Simulation summary

Task: estimate the RPBE against the same mixture relaxed again result for Ag4Cd3Sn [Pmma] (compare: mixture).
Answer: ΔE<sub>RPBE</sub> vs. competing-phase mixture 28 meV atom⁻¹